As vacancy near the interface of Al2O3 on cation-terminated In0.5Ga0.5As(001), 1.9 Å into the In0.5Ga0.5As from interface 2, the lower cation-terminated (001) face of In0.5Ga0.5As against Al2O3, at a site bonded to 2 Ga + 2 In; HSE (remark: one site in one model; the defect moves or rebonds away from this site); total spin moment in charge state +2: 1 μB; nearest In–In spacing across the vacancy for q = +2: 3.91 Å; maximum Hirshfeld spin moment on a single atom (In), charge state +2: 0.34 μB
extra hydrogen atom in an interstitial position near the SiO2/SiC(1-100) boundary (4H polytype), 2.0 Å into the 4H-SiC from interface 1, bonded to 1 C + 1 Si at charge +1, bonded to 1 C at charge -1; HSE (remark: one site in one model); total spin moment in charge state +1: 0.00 μB; shortest interatomic distance from the H atom to a bonded neighbour, C, charge state +1: 1.102 Å; atomic charge of H in the intrinsic atomic orbital basis, charge state +1: 0.10 e
(Al_Ga + F) near the a-SiO2/a-InGaZnO4 interface (model 2), 4.1 Å into the amorphous InGaZnO4 from interface 1; HSE (remark: one site in one model); total spin moment in charge state -1: 0.00 μB
C on Sb's site in free-standing monolayer antimonene (buckled honeycomb); HSE (remark: such sites, shapes and spins missed their lab check); total spin magnetization for charge state +1: 0.0 μB; nearest-neighbour C–Sb distance in charge state +1: 2.15 Å; C Bader charge, charge state +1: -1.15 e; total spin magnetization for charge state 0: 1 μB; nearest-neighbour C–Sb distance in charge state 0: 2.17 Å; C Bader charge, charge state 0: -1.19 e
V_O–2H complex near the interface of a-HfO2 on a-InGaZn4O7, 1.0 Å into the amorphous HfO2 from interface 1; HSE (remark: one site in one model); total spin moment in charge state +1: 1 μB; maximum Hirshfeld spin moment on a single atom (Zn), charge state +1: 0.20 μB
threefold-coordinated Si atom bonded to two O and one Si near the interface of SiO2 on Si0.75Ge0.25(110) strained to the in-plane lattice constant of Si, 1.4 Å into the amorphous SiO2 from interface 1; HSE (remark: one site in one model); total spin moment in charge state -1: 0.00 μB; shortest interatomic distance from the Si atom to a bonded neighbour, O, charge state -1: 1.683 Å; atomic charge of Si in the intrinsic atomic orbital basis, charge state -1: 0.69 e
near-interfacial V_O in an amorphous HfO2/In3GaZn2O8 bilayer, both layers amorphous, 0.1 Å into the amorphous HfO2 from interface 2, at a site bonded to 2 Hf + 1 Zn; HSE (remark: one site in one model); total spin moment in charge state 0: 0.00 μB; shortest Zn–Hf separation across the vacancy, charge state 0: 3.13 Å
V_O + H near the interface of a-Al2O3 on a-InGaZnO4, 1.2 Å into the amorphous Al2O3 from interface 1; HSE (remark: one site in one model; the passivant doesn't stay bonded at the defect); total spin moment in charge state +1: 0.00 μB; shortest interatomic distance from the H atom to a bonded neighbour, O, charge state +1: 1.001 Å; atomic charge of H in the intrinsic atomic orbital basis, charge state +1: 0.36 e
an O vacancy near the interface of SiO2 on Si(001) (model 2), 0.2 Å into the amorphous SiO2 from interface 1, at a site bonded to 2 Si; HSE (remark: one site in one model); total spin moment in charge state +1: 1 μB; nearest Si–Si spacing across the vacancy for q = +1: 4.52 Å; maximum Hirshfeld spin moment on a single atom (Si), charge state +1: 0.57 μB
interstitial H atom in the vicinity of the a-Al2O3/a-InGaZn4O7 interface, 1.7 Å into the amorphous InGaZn4O7 from interface 2, bonded to 1 O at charge +1, bonded to 2 Zn at charge -1; HSE (remark: one site in one model); total spin moment in charge state 0: 1 μB; atomic charge of H in the intrinsic atomic orbital basis, charge state 0: -0.06 e; maximum Hirshfeld spin moment on a single atom (H), charge state 0: 0.51 μB
V_O + NH complex near the a-HfO2/a-In2O3 interface, 0.0 Å into the amorphous HfO2 from interface 1; HSE (remark: one site in one model; the passivant doesn't stay bonded at the defect; its depth differs with its charge); total spin moment in charge state +3: 1 μB; maximum Hirshfeld spin moment on a single atom (N), charge state +3: 0.55 μB
interstitial H near the interface of amorphous HfO2 on monolayer WS2, 0.4 Å into the monolayer WS2 from interface 2, bonded to 1 O at charge +1, bonded to 1 Hf at charge -1; HSE06+D3(BJ) (remark: one site in one model); total spin moment in charge state 0: 1 μB; shortest interatomic distance from the H atom to a bonded neighbour, S, charge state 0: 1.418 Å; atomic charge of H in the intrinsic atomic orbital basis, charge state 0: 0.02 e; maximum Hirshfeld spin moment on a single atom (W), charge state 0: 0.50 μB